DFT results

Calculations on the complex formed by a C atom occupying an O lattice site and a K interstitial (C_{O}–K_{i}) in α-quartz SiO2 (No. 154) (net spin 1 μB at charge 0 and 0 μB at charge -1) with DD-r2SCAN (remark: such values missed their lab check) yield an emission bandwidth at 0 K for electron capture by a center of charge 0 of 0.70 eV and a FWHM at 0 K of the luminescence from hole capture by a centre of charge -1 of 0.71 eV.
Calculations on a Sn atom occupying a Zn lattice site (Sn_{Zn}) in zinc-blende ZnSe (net spin 0 μB at charge +2 and 1 μB at charge +1) with r2SCAN (remark: such values missed their lab check) yield an emission bandwidth at 0 K for electron capture by a center of charge +2 of 0.25 eV and a FWHM at 0 K of the luminescence from hole capture by a centre of charge +1 of 0.22 eV.
Calculations on a Ta interstitial (Ta_{i}) in sapphire (Al2O3) (net spin 2 μB at charge -1 and 1 μB at charge -2, in a metastable form at charge -2) with HISS (remark: one charge is never the lowest (negative U); the spin is unsure; such values missed their lab check) yield a FWHM at 0 K of the luminescence from hole capture by a centre of charge -2 of 0.67 eV.
With HISS, we obtain for the complex formed by a Si atom occupying a Hf lattice site and an O vacancy defect (Si_{Hf}–Vac_{O}) in ordered Hf0.5Zr0.5O2 (No. 7) (on the O site with 2 Hf + 1 Zr neighbours at a mean 2.11 Å, net spin 1 μB at charge -1 and 0 μB at charge -2) (remark: it has rearranged away from the named sites; the host also self-traps holes; such values missed their lab check) a FWHM at 0 K of the luminescence from hole capture by a centre of charge -2 of 0.49 eV.